Relaxed structures from a DFT study of these cases:
- RuO4 adsorbed on a full inhibitor layer of octylphosphonic acid (bound by OctPO3H2 → PC8H18O3* + ½ H2; 5.0 per nm²) on bare TiN(100)
- the reaction [C8H17O3P]H* + RuO4 → [C8H17O3P]RuO3(OH)* at a full inhibitor layer of octylphosphonic acid (bound by OctPO3H2 → PC8H18O3* + ½ H2; 5.0 per nm²) on bare TiN(100)
- the reaction RuO4 → RuO3* + O* at a full inhibitor layer of octylphosphonic acid (bound by OctPO3H2 → PC8H18O3* + ½ H2; 5.0 per nm²) on bare TiN(100)
- RuO4 adsorbed on a full inhibitor layer of octylphosphonic acid (bound by OctPO3H2 → PC8H18O3* + ½ H2; 5.0 per nm²), less one molecule per cell, on bare TiN(100)

They can include metastable forms and reference structures, such as a clean host or a free molecule. Learned potentials proposed many of the starting structures, and made any amorphous part.

A slab (C72H162N80O31P9RuTi80, net moment 1 μB), relaxed in r2SCAN+rVV10 with the first 80 atoms held:
435
Lattice="13.3585 0 0 0 13.3585 0 0 0 32.5" pbc="T T F"
N 0 0 6
N 6.679 0 6
Ti 4.676 0.668 6
Ti 11.355 0.668 6
N 2.672 1.336 6
N 9.351 1.336 6
Ti 0.668 2.004 6
Ti 7.347 2.004 6
N 5.343 2.672 6
N 12.023 2.672 6
Ti 3.34 3.34 6
Ti 10.019 3.34 6
N 1.336 4.008 6
N 8.015 4.008 6
Ti 6.011 4.676 6
Ti 12.691 4.676 6
N 4.008 5.343 6
N 10.687 5.343 6
Ti 2.004 6.011 6
Ti 8.683 6.011 6
N 0 6.679 6
N 6.679 6.679 6
Ti 4.676 7.347 6
Ti 11.355 7.347 6
N 2.672 8.015 6
N 9.351 8.015 6
Ti 0.668 8.683 6
Ti 7.347 8.683 6
N 5.343 9.351 6
N 12.023 9.351 6
Ti 3.34 10.019 6
Ti 10.019 10.019 6
N 1.336 10.687 6
N 8.015 10.687 6
Ti 6.011 11.355 6
Ti 12.691 11.355 6
N 4.008 12.023 6
N 10.687 12.023 6
Ti 2.004 12.691 6
Ti 8.683 12.691 6
Ti 0 0 8.112
Ti 6.679 0 8.112
N 4.676 0.668 8.112
N 11.355 0.668 8.112
Ti 2.672 1.336 8.112
Ti 9.351 1.336 8.112
N 0.668 2.004 8.112
N 7.347 2.004 8.112
Ti 5.343 2.672 8.112
Ti 12.023 2.672 8.112
N 3.34 3.34 8.112
N 10.019 3.34 8.112
Ti 1.336 4.008 8.112
Ti 8.015 4.008 8.112
N 6.011 4.676 8.112
N 12.691 4.676 8.112
Ti 4.008 5.343 8.112
Ti 10.687 5.343 8.112
N 2.004 6.011 8.112
N 8.683 6.011 8.112
Ti 0 6.679 8.112
Ti 6.679 6.679 8.112
N 4.676 7.347 8.112
N 11.355 7.347 8.112
Ti 2.672 8.015 8.112
Ti 9.351 8.015 8.112
N 0.668 8.683 8.112
N 7.347 8.683 8.112
Ti 5.343 9.351 8.112
Ti 12.023 9.351 8.112
N 3.34 10.019 8.112
N 10.019 10.019 8.112
Ti 1.336 10.687 8.112
Ti 8.015 10.687 8.112
N 6.011 11.355 8.112
N 12.691 11.355 8.112
Ti 4.008 12.023 8.112
Ti 10.687 12.023 8.112
N 2.004 12.691 8.112
N 8.683 12.691 8.112
Ti 4.677 0.67 10.224
Ti 11.356 0.67 10.219
Ti 0.664 2.006 10.225
Ti 7.347 2.001 10.217
Ti 3.346 3.337 10.219
Ti 10.016 3.342 10.22
Ti 6.012 4.688 10.222
Ti 12.692 4.673 10.22
Ti 2.001 6.018 10.224
Ti 8.678 6.026 10.222
Ti 4.686 7.347 10.221
Ti 11.343 7.351 10.223
Ti 0.669 8.677 10.221
Ti 7.349 8.673 10.221
Ti 3.339 10.017 10.225
Ti 10.013 10.002 10.219
Ti 6.013 11.345 10.219
Ti 12.687 11.36 10.227
Ti 2.006 12.687 10.219
Ti 8.683 12.695 10.226
N 0.001 0 10.256
N 2.67 1.336 10.252
N 9.352 1.336 10.259
N 5.346 2.675 10.261
N 12.02 2.672 10.26
N 1.338 4.008 10.253
N 8.014 4.011 10.259
N 4.005 5.345 10.258
N 10.685 5.345 10.259
N 6.681 6.681 10.254
N 13.353 6.678 10.264
N 2.675 8.016 10.261
N 9.348 8.013 10.255
N 5.344 9.349 10.268
N 12.024 9.352 10.254
N 1.334 10.685 10.255
N 8.016 10.685 10.259
N 4.01 12.022 10.256
N 10.684 12.019 10.259
N 6.678 13.355 10.257
N 11.363 0.65 12.28
N 4.671 0.689 12.299
N 0.66 2.021 12.3
N 7.356 1.986 12.272
N 3.351 3.323 12.28
N 10.005 3.359 12.281
N 5.999 4.697 12.28
N 12.701 4.659 12.28
N 1.984 6.027 12.297
N 8.691 5.995 12.272
N 4.684 7.332 12.27
N 11.346 7.364 12.292
N 0.68 8.665 12.28
N 7.337 8.7 12.28
N 3.332 10.036 12.295
N 10.03 9.999 12.27
N 6.024 11.334 12.278
N 12.683 11.374 12.3
N 2.014 12.674 12.279
N 8.675 12.705 12.301
Ti 6.682 0.005 12.364
Ti 13.356 0.002 12.383
Ti 2.678 1.332 12.351
Ti 9.346 1.331 12.398
Ti 5.335 2.669 12.404
Ti 12.024 2.675 12.401
Ti 1.332 4 12.357
Ti 8.023 4.005 12.383
Ti 4.003 5.345 12.384
Ti 10.688 5.339 12.387
Ti 0.005 6.675 12.382
Ti 2.662 8.016 12.4
Ti 12.021 9.345 12.372
Ti 5.348 9.356 12.43
Ti 1.332 10.697 12.359
Ti 8.007 10.68 12.388
Ti 4.006 12.015 12.379
Ti 10.688 12.028 12.366
Ti 6.671 6.684 12.533
Ti 9.348 8.018 12.556
O 5.563 2.786 14.349
O 10.907 5.394 14.345
O 6.812 6.749 14.344
O 2.89 8.091 14.348
O 12.248 9.418 14.332
O 8.213 10.727 14.342
O 4.236 12.1 14.337
O 0.218 0.095 14.355
O 2.507 1.207 14.406
O 9.555 1.419 14.354
O 11.79 2.597 14.37
O 7.847 3.881 14.357
O 1.549 4.034 14.392
O 3.763 5.278 14.357
O 13.159 6.549 14.442
O 9.201 7.928 14.368
O 5.152 9.243 14.404
O 1.139 10.598 14.421
O 10.482 11.895 14.416
O 6.503 13.252 14.425
P 1.258 0.797 15.214
P 10.615 2.11 15.217
H 0.796 2.874 15.248
P 6.612 3.519 15.195
P 2.604 4.807 15.218
H 6.112 5.596 15.167
P 11.897 6.136 15.241
H 10.501 7.751 15.223
P 3.926 8.818 15.215
P 13.258 10.137 15.214
H 2.49 10.406 15.248
P 9.245 11.431 15.217
P 5.257 12.809 15.218
H 3.84 1.047 15.264
H 1.126 6.351 15.305
H 11.807 11.704 15.276
H 7.848 13.046 15.297
H 9.509 3.987 15.499
Ru 8.039 7.226 15.746
O 6.004 4.821 15.802
O 11.213 7.396 15.85
O 4.553 0.69 15.868
O 0.663 2.095 15.859
O 1.855 6.001 15.9
O 3.206 10.059 15.852
O 12.538 11.362 15.872
O 8.553 12.662 15.894
O 9.958 3.287 16.016
H 11.86 0.352 16.169
H 3.91 3.134 16.231
H 10.45 9.68 16.205
H 7.769 1.816 16.317
H 13.007 4.365 16.325
H 1.12 8.424 16.288
H 6.412 11.057 16.318
H 2.387 12.397 16.287
O 8.827 5.845 16.394
H 5.151 7.167 16.384
C 11.114 1.043 16.567
C 7.017 2.545 16.633
C 3.146 3.819 16.607
C 0.358 9.134 16.621
C 9.7 10.383 16.575
C 5.7 11.825 16.639
C 1.667 13.146 16.632
C 12.319 5.142 16.664
C 4.343 7.849 16.655
H 10.221 0.455 16.792
H 3.454 7.242 16.838
H 12.813 8.559 16.836
H 8.794 9.799 16.765
H 6.113 1.982 16.877
H 2.281 3.213 16.882
H 11.383 4.64 16.913
O 7.423 8.365 16.865
H 4.775 11.301 16.894
H 0.748 12.606 16.871
H 8.308 4.024 17.549
H 3.079 1.101 17.619
H 12.526 2.288 17.632
H 4.523 5.158 17.603
H 7.094 13.183 17.603
H 0.379 6.446 17.672
H 5.577 9.263 17.719
H 1.715 10.451 17.676
H 11.083 11.585 17.734
C 11.617 1.723 17.843
C 7.498 3.355 17.836
C 3.638 4.57 17.844
C 2.187 0.524 17.867
C 12.855 5.852 17.909
C 4.706 8.64 17.913
C 0.81 9.878 17.879
C 10.157 11.027 17.88
C 6.201 12.611 17.854
H 1.43 1.237 18.209
H 10.87 2.44 18.195
H 6.686 4.003 18.181
H 2.863 5.268 18.18
H 3.877 9.303 18.184
H 0.035 10.593 18.177
H 9.403 11.741 18.227
H 5.436 13.334 18.158
H 12.089 6.538 18.287
H 8.69 1.732 18.594
H 4.684 2.85 18.61
H 0.583 4.118 18.577
H 11.067 9.196 18.554
H 3.228 12.157 18.627
H 12.578 13.289 18.57
H 1.803 8.156 18.702
H 7.209 10.904 18.694
H 5.785 6.989 18.755
C 11.892 0.703 18.944
C 10.373 9.954 18.943
C 7.952 2.455 18.971
C 3.962 3.595 18.971
C 13.218 4.836 18.989
C 1.075 8.911 19.027
C 6.516 11.689 19.024
C 2.519 12.912 18.994
C 5.017 7.705 19.075
H 9.427 9.425 19.124
H 10.961 0.177 19.194
H 3.058 3.031 19.234
H 7.107 1.856 19.333
H 12.329 4.249 19.25
H 4.125 7.114 19.32
H 0.155 8.362 19.261
H 5.602 11.169 19.333
H 1.614 12.362 19.278
H 9.454 3.767 19.773
H 4.037 0.745 19.947
H 5.41 4.852 19.945
H 8.049 12.913 19.912
H 0.066 1.816 19.968
H 1.336 6.043 19.985
C 8.559 3.237 20.126
H 6.435 8.963 20.076
H 2.525 10.123 20.051
H 11.882 11.004 20.054
C 3.105 0.236 20.222
C 12.475 1.32 20.207
C 4.519 4.273 20.214
C 0.441 5.464 20.248
C 10.917 10.517 20.245
C 7.112 12.427 20.215
C 5.507 8.433 20.318
C 1.591 9.597 20.283
H 7.855 4.018 20.446
H 6.437 13.241 20.515
H 2.42 1.025 20.56
H 11.807 2.114 20.566
H 3.789 5.004 20.586
H 4.779 9.205 20.606
H 0.878 10.373 20.594
H 10.25 11.312 20.607
H 13.083 6.188 20.658
H 5.573 2.547 20.949
H 1.51 3.717 20.913
H 9.567 1.541 20.984
H 11.729 8.659 20.969
H 4.036 11.83 21.027
H 13.335 12.852 20.956
H 2.531 7.856 21.121
H 8.01 10.687 21.103
H 6.458 6.721 21.202
C 12.697 0.309 21.324
C 8.912 2.359 21.316
C 4.864 3.296 21.328
C 0.798 4.446 21.324
C 11.09 9.473 21.339
C 1.827 8.636 21.44
C 7.371 11.525 21.412
C 3.37 12.633 21.373
C 5.75 7.505 21.501
H 3.963 2.737 21.609
H 13.262 3.872 21.594
H 10.117 9.013 21.563
H 11.739 13.2 21.587
H 8.001 1.875 21.688
H 0.891 8.116 21.678
H 6.425 11.074 21.735
H 2.431 12.143 21.656
H 4.816 6.985 21.753
H 10.53 3.546 22.099
H 4.941 0.398 22.325
H 0.938 1.354 22.317
H 6.384 4.474 22.291
H 2.284 5.652 22.311
H 8.985 12.661 22.275
H 12.667 10.489 22.388
C 9.586 3.109 22.455
H 7.237 8.699 22.493
H 3.311 9.812 22.458
C 13.327 0.909 22.573
C 5.454 3.962 22.564
C 1.393 5.072 22.579
C 11.689 10.047 22.615
C 8.018 12.242 22.588
C 3.984 13.295 22.599
C 6.284 8.214 22.737
C 2.366 9.309 22.694
H 8.958 3.958 22.756
H 3.337 0.76 22.93
H 12.704 1.739 22.931
H 4.772 4.748 22.914
H 7.401 13.104 22.876
H 0.68 5.795 22.996
H 5.599 9.025 23.021
H 1.675 10.104 23.008
H 11.062 10.877 22.967
H 2.468 3.329 23.228
H 6.364 2.175 23.333
H 0.776 12.43 23.337
H 10.443 1.354 23.35
H 12.483 8.204 23.382
H 4.818 11.491 23.409
H 3.264 7.547 23.522
H 8.804 10.463 23.496
H 7.135 6.455 23.626
C 9.861 2.229 23.667
C 5.726 2.988 23.702
C 1.759 4.052 23.65
C 11.848 9.027 23.733
C 0.156 13.26 23.699
C 2.585 8.343 23.85
C 8.223 11.343 23.799
C 4.2 12.328 23.756
H 0.868 3.475 23.919
C 6.484 7.284 23.927
H 8.911 1.834 24.046
H 4.784 2.515 24.002
H 10.871 8.581 23.958
H 3.237 11.891 24.043
H 12.543 12.817 23.954
H 1.638 7.848 24.092
H 7.252 10.959 24.131
H 5.523 6.828 24.192
H 11.559 3.344 24.429
H 7.342 4.083 24.647
H 5.828 0.034 24.718
H 1.763 0.945 24.715
H 3.261 5.25 24.662
H 9.907 12.413 24.652
C 10.596 2.96 24.781
H 0.059 10.082 24.792
C 0.787 0.508 24.944
C 6.38 3.637 24.913
C 2.357 4.683 24.9
H 8.055 8.407 24.914
H 4.107 9.491 24.885
C 12.442 9.633 24.998
C 8.922 12.045 24.954
C 4.853 12.969 24.972
H 10.016 3.815 25.138
C 7.075 7.98 25.144
C 3.15 9.008 25.097
H 5.751 4.433 25.32
H 8.344 12.907 25.297
H 4.237 0.421 25.371
H 0.159 1.304 25.353
H 1.651 5.376 25.366
H 11.795 10.422 25.391
H 6.433 8.798 25.481
H 2.472 9.779 25.475
H 10.789 2.308 25.635
H 2.623 3.928 25.643
H 6.558 2.911 25.709
H 0.933 13.119 25.728
H 12.577 8.887 25.783
H 9.061 11.377 25.807
H 5.004 12.242 25.773
H 3.311 8.284 25.899
H 7.199 7.289 25.98

A slab (C72H162N80O31P9RuTi80), relaxed in r2SCAN+rVV10 with the first 80 atoms held:
435
Lattice="13.3585 0 0 0 13.3585 0 0 0 32.5" pbc="T T F"
N 0 0 6
N 6.679 0 6
Ti 4.676 0.668 6
Ti 11.355 0.668 6
N 2.672 1.336 6
N 9.351 1.336 6
Ti 0.668 2.004 6
Ti 7.347 2.004 6
N 5.343 2.672 6
N 12.023 2.672 6
Ti 3.34 3.34 6
Ti 10.019 3.34 6
N 1.336 4.008 6
N 8.015 4.008 6
Ti 6.011 4.676 6
Ti 12.691 4.676 6
N 4.008 5.343 6
N 10.687 5.343 6
Ti 2.004 6.011 6
Ti 8.683 6.011 6
N 0 6.679 6
N 6.679 6.679 6
Ti 4.676 7.347 6
Ti 11.355 7.347 6
N 2.672 8.015 6
N 9.351 8.015 6
Ti 0.668 8.683 6
Ti 7.347 8.683 6
N 5.343 9.351 6
N 12.023 9.351 6
Ti 3.34 10.019 6
Ti 10.019 10.019 6
N 1.336 10.687 6
N 8.015 10.687 6
Ti 6.011 11.355 6
Ti 12.691 11.355 6
N 4.008 12.023 6
N 10.687 12.023 6
Ti 2.004 12.691 6
Ti 8.683 12.691 6
Ti 0 0 8.112
Ti 6.679 0 8.112
N 4.676 0.668 8.112
N 11.355 0.668 8.112
Ti 2.672 1.336 8.112
Ti 9.351 1.336 8.112
N 0.668 2.004 8.112
N 7.347 2.004 8.112
Ti 5.343 2.672 8.112
Ti 12.023 2.672 8.112
N 3.34 3.34 8.112
N 10.019 3.34 8.112
Ti 1.336 4.008 8.112
Ti 8.015 4.008 8.112
N 6.011 4.676 8.112
N 12.691 4.676 8.112
Ti 4.008 5.343 8.112
Ti 10.687 5.343 8.112
N 2.004 6.011 8.112
N 8.683 6.011 8.112
Ti 0 6.679 8.112
Ti 6.679 6.679 8.112
N 4.676 7.347 8.112
N 11.355 7.347 8.112
Ti 2.672 8.015 8.112
Ti 9.351 8.015 8.112
N 0.668 8.683 8.112
N 7.347 8.683 8.112
Ti 5.343 9.351 8.112
Ti 12.023 9.351 8.112
N 3.34 10.019 8.112
N 10.019 10.019 8.112
Ti 1.336 10.687 8.112
Ti 8.015 10.687 8.112
N 6.011 11.355 8.112
N 12.691 11.355 8.112
Ti 4.008 12.023 8.112
Ti 10.687 12.023 8.112
N 2.004 12.691 8.112
N 8.683 12.691 8.112
Ti 4.675 0.672 10.219
Ti 11.368 0.668 10.216
N 9.355 1.325 10.248
Ti 0.669 2.012 10.227
Ti 7.353 2.016 10.229
Ti 3.342 3.346 10.218
Ti 10.01 3.351 10.23
Ti 6.036 4.678 10.235
Ti 12.668 4.682 10.248
Ti 1.992 6.022 10.227
N 6.679 6.684 10.231
Ti 4.688 7.339 10.211
Ti 11.357 7.348 10.244
Ti 0.64 8.685 10.248
Ti 7.361 8.679 10.211
Ti 3.332 10.017 10.224
Ti 10.039 10.016 10.199
N 8.015 10.691 10.248
Ti 12.687 11.333 10.243
Ti 6.01 11.353 10.204
Ti 2 12.688 10.225
Ti 8.68 12.69 10.208
N 6.679 0.005 10.257
N 2.669 1.337 10.254
N 5.344 2.677 10.265
N 12.029 2.671 10.26
N 1.329 4.015 10.266
N 8.018 4.007 10.277
N 4.007 5.344 10.264
N 10.682 5.343 10.276
Ti 8.688 6.019 10.265
N 13.357 6.677 10.274
N 2.671 8.017 10.268
N 9.354 8.018 10.265
N 12.022 9.349 10.262
N 5.346 9.351 10.256
N 1.332 10.682 10.265
N 4.008 12.024 10.257
N 10.693 12.031 10.251
N 0.002 13.351 10.266
N 10.051 3.237 12.174
N 8.641 6.058 12.234
N 11.392 7.336 12.23
N 10.013 10.086 12.151
N 11.378 0.639 12.286
N 4.664 0.685 12.285
N 0.657 2.019 12.306
N 7.357 1.984 12.271
N 3.333 3.333 12.273
N 6.013 4.67 12.3
N 12.668 4.667 12.338
N 1.985 6.038 12.297
N 4.69 7.333 12.258
N 0.672 8.675 12.293
N 7.367 8.709 12.285
N 3.343 10.038 12.283
N 6.029 11.341 12.256
N 12.674 11.338 12.331
N 2.017 12.676 12.276
N 8.675 12.707 12.286
Ti 0.008 0.011 12.381
Ti 6.684 0.012 12.391
Ti 2.671 1.332 12.376
Ti 9.374 1.296 12.378
Ti 5.298 2.673 12.389
Ti 12.032 2.664 12.42
Ti 1.34 4.008 12.378
Ti 3.995 5.342 12.398
Ti 0.016 6.695 12.445
Ti 2.693 8.022 12.41
Ti 5.368 9.372 12.387
Ti 1.333 10.682 12.377
Ti 8.003 10.705 12.399
Ti 4.006 12.02 12.391
Ti 10.704 12.021 12.396
Ti 6.637 6.702 12.541
Ti 9.378 8.044 12.548
Ti 10.632 5.341 12.649
Ti 8.047 3.969 12.653
Ti 11.881 9.329 12.752
O 9.376 4.553 13.934
O 10.374 8.799 14.066
O 3.768 5.286 14.342
O 6.789 6.58 14.314
O 2.991 8.123 14.345
O 5.272 9.248 14.339
O 8.217 10.713 14.33
O 4.273 12.067 14.343
O 0.24 0.088 14.433
O 2.494 1.246 14.351
O 9.596 1.336 14.407
O 11.784 2.579 14.378
O 1.548 4.101 14.422
Ru 8.818 6.376 14.428
O 10.526 11.779 14.365
O 6.503 13.27 14.355
O 5.144 2.734 14.458
O 7.514 3.393 14.47
O 13.318 6.719 14.488
O 12.645 9.472 14.494
O 1.421 10.741 14.461
O 11.015 5.924 14.579
H 10.734 8.335 14.865
H 6.249 5.596 15.128
P 1.317 0.854 15.233
H 4.597 1.449 15.248
P 2.607 4.882 15.24
P 4.088 8.786 15.187
P 9.31 11.352 15.199
P 5.316 12.794 15.198
H 8.808 0.077 15.275
P 10.642 2.083 15.27
H 0.83 2.933 15.251
P 6.263 3.399 15.303
H 9.634 3.907 15.277
H 1.219 6.514 15.264
P 0.257 10.251 15.344
H 2.812 10.485 15.31
H 12.915 12.246 15.331
P 12.116 6.499 15.494
O 5.915 4.826 15.772
O 4.64 0.67 15.875
O 0.691 2.145 15.853
O 1.943 6.135 15.877
O 3.436 10.008 15.922
O 8.733 12.652 15.877
O 9.973 3.284 16.006
O 8.786 7.038 16.001
O 12.871 11.483 15.969
H 5.189 6.938 16.122
O 11.618 7.711 16.2
H 11.867 0.322 16.255
H 13.167 4.49 16.318
H 10.313 9.502 16.264
H 6.513 11.072 16.275
H 2.534 12.533 16.334
H 3.71 3.12 16.383
H 1.427 8.512 16.384
C 4.623 7.768 16.538
C 11.152 1.048 16.639
H 7.262 1.702 16.554
C 9.637 10.287 16.594
C 5.795 11.82 16.619
C 3.059 3.937 16.695
C 12.523 5.261 16.743
C 0.722 9.262 16.748
C 1.801 13.268 16.679
C 6.634 2.553 16.831
H 8.688 9.774 16.794
H 10.26 0.474 16.903
H 11.561 4.781 16.949
H 4.891 11.277 16.898
H 2.121 3.469 17.006
H 3.706 7.355 16.967
H 13.155 8.725 16.977
H 0.92 12.705 16.987
H 6.364 8.878 17.176
H 5.734 2.14 17.284
H 8.156 4.026 17.305
H 7.208 13.178 17.533
H 3.21 1.265 17.614
H 4.581 5.182 17.592
C 5.431 8.503 17.608
H 11.103 11.493 17.616
H 12.593 2.298 17.666
C 7.355 3.481 17.808
H 0.672 6.374 17.821
H 2.084 10.624 17.755
C 6.308 12.63 17.81
C 2.327 0.689 17.884
C 11.683 1.742 17.895
C 3.643 4.709 17.88
C 10.202 10.925 17.862
C 13.098 5.847 18.033
H 4.862 9.369 17.962
C 1.249 9.966 17.992
H 5.555 0.016 18.087
H 1.564 1.402 18.215
H 6.65 4.236 18.165
H 2.95 5.508 18.165
H 10.946 2.468 18.252
H 9.487 11.634 18.294
H 12.396 6.594 18.42
H 11.225 9.114 18.391
H 0.456 10.59 18.419
H 6.427 6.807 18.483
H 8.621 1.946 18.624
H 2.494 8.316 18.588
H 12.628 13.291 18.591
H 0.625 3.99 18.696
H 3.401 12.359 18.677
H 4.512 2.952 18.767
C 5.737 7.601 18.797
H 7.347 10.999 18.769
C 10.558 9.838 18.875
C 11.957 0.709 18.986
C 7.919 2.71 18.986
C 1.704 8.942 19.026
C 6.615 11.773 19.029
C 2.668 13.098 19.028
C 3.88 3.793 19.076
C 0 4.795 19.106
H 4.811 7.105 19.111
H 9.651 9.276 19.131
H 11.022 0.19 19.235
H 0.875 8.262 19.252
H 5.71 11.239 19.345
H 1.774 12.525 19.304
H 2.929 3.348 19.395
H 12.412 4.321 19.396
H 7.109 2.162 19.485
H 9.498 4.068 19.528
H 7.233 8.873 19.693
H 12.024 11.074 19.829
H 5.482 4.948 19.925
H 8.038 13.158 19.853
H 4.14 0.972 20.002
H 0.162 1.771 20.017
C 8.618 3.607 19.995
C 6.31 8.358 19.987
H 1.659 5.787 20.052
H 3.088 10.2 20.082
C 11.221 10.391 20.131
C 7.138 12.621 20.181
C 3.218 0.439 20.263
C 12.564 1.29 20.255
H 7.951 4.437 20.265
C 4.545 4.489 20.256
C 0.678 5.384 20.337
H 5.603 9.146 20.281
C 2.216 9.573 20.309
H 6.397 0.041 20.411
H 12.565 8.75 20.514
H 2.508 1.21 20.591
H 11.918 2.088 20.642
H 3.91 5.316 20.602
H 0.097 6.247 20.685
H 1.452 10.253 20.711
H 10.504 11.008 20.69
H 10.245 7.858 20.847
H 7.34 6.719 20.922
H 0.045 12.788 20.945
H 9.64 1.993 20.984
H 3.325 7.849 20.965
H 5.459 2.72 21.063
H 1.448 3.542 21.143
C 11.81 9.329 21.061
H 4.222 12.087 21.094
C 6.588 7.473 21.192
C 12.778 0.242 21.342
C 9.023 2.861 21.255
H 8.254 11.131 21.262
C 4.833 3.549 21.419
H 5.68 6.915 21.449
C 2.588 8.553 21.376
C 3.493 12.842 21.417
C 0.852 4.398 21.485
C 7.454 11.855 21.458
H 1.704 7.953 21.628
H 11.814 13.138 21.594
H 8.124 2.45 21.732
C 10.777 8.376 21.653
H 2.576 12.289 21.656
H 3.897 3.092 21.761
H 13.232 3.985 21.764
H 10.692 4.109 21.79
H 6.58 11.264 21.76
H 12.342 9.838 21.873
H 11.969 6.624 22.068
H 7.941 8.847 22.136
H 10.023 8.968 22.183
H 8.681 0.067 22.272
C 9.774 3.723 22.256
H 6.479 4.656 22.256
H 4.927 0.724 22.428
H 1.026 1.255 22.357
H 2.468 5.465 22.427
C 7.069 8.245 22.412
H 4.031 9.79 22.381
H 9.169 4.608 22.497
C 0.062 0.794 22.606
C 5.529 4.223 22.594
C 11.341 7.333 22.619
C 3.148 9.19 22.639
C 7.843 12.796 22.595
C 4.011 0.173 22.671
C 1.512 5.009 22.714
H 6.296 8.962 22.72
H 7.004 0.122 22.768
H 4.921 5.069 22.942
H 3.287 0.931 22.997
H 12.801 1.606 23.007
H 10.508 6.743 23.014
H 2.414 9.899 23.044
H 0.889 5.832 23.089
H 9.74 10.79 23.08
H 8.107 6.562 23.241
H 10.7 2.087 23.29
H 4.239 7.463 23.299
H 0.945 12.322 23.305
H 6.392 2.433 23.405
H 13.075 8.367 23.446
C 10.129 2.989 23.541
H 2.382 3.191 23.456
H 5 11.808 23.484
C 7.424 7.347 23.589
C 3.52 8.18 23.715
H 10.36 12.31 23.717
C 0.273 13.1 23.688
C 5.793 3.281 23.76
C 1.753 4.006 23.835
C 12.136 7.918 23.78
C 4.287 12.57 23.819
H 6.523 6.828 23.934
C 9.622 11.52 23.883
C 8.217 12.107 23.905
H 12.679 12.599 23.897
H 9.209 2.639 24.023
H 11.841 4.223 24.035
H 2.633 7.596 23.984
H 4.844 2.854 24.103
H 0.803 3.539 24.119
H 7.484 11.323 24.128
H 3.365 12.029 24.065
H 11.565 8.696 24.296
H 8.997 8.574 24.432
C 10.924 3.856 24.507
H 12.385 7.147 24.513
H 7.466 4.37 24.61
C 8.066 8.097 24.747
H 5 9.411 24.715
H 8.15 12.83 24.725
H 1.785 0.838 24.789
H 10.345 4.732 24.813
H 3.366 5.086 24.801
H 9.869 11.02 24.822
H 5.768 0.412 24.854
C 6.506 3.952 24.926
C 0.838 0.327 24.975
C 4.107 8.829 24.961
C 2.408 4.628 25.06
H 7.405 8.882 25.124
C 4.827 13.257 25.065
H 5.909 4.773 25.331
H 4.123 0.646 25.44
H 0.149 1.06 25.403
H 11.206 3.311 25.41
H 3.389 9.513 25.421
H 1.775 5.411 25.487
H 8.297 7.43 25.58
H 6.698 3.247 25.738
H 4.39 8.087 25.71
H 1.017 12.915 25.727
H 2.593 3.886 25.84
H 5.011 12.541 25.869
